Compound & Space group & Theory & Lowest optical phonon at the zone centre (negative if imaginary) [cm⁻¹] \\
\hline
orthorhombic PbY4PTe2 & Imma, #74 & PET-OMAD-S (machine-learned potential) & 47.04 \\